| compound | space group | functional | average electron effective mass [m_0] | experimental value |
|---|---|---|---|---|
| C3H3AgN2 | Pbca | r²SCAN+rVV10 | 1.30 | - |
| triclinic BeInVF6 | P1 | r²SCAN+U+rVV10 | 27.00 | - |
| tetragonal CoGaRhO4 | P4_122 | r²SCAN+U | 0.80 | - |
| monoclinic MgSeF6 | P2_1/c | r2SCAN meta-GGA | 1.80 | - |
| MgMnV2O6 | Cm | r²SCAN+U | 22.00 | - |
| MnO2 | R-3m | r²SCAN+U+rVV10 | 1.10 | - |
| triclinic K2LiNp3S8 | P1 | r²SCAN+rVV10 | 3.40 | - |
| monoclinic In2Se3 | C2/m | r²SCAN+rVV10 | 0.14 | In2Se3 (phase not stated): electron mass 0.24 m_e |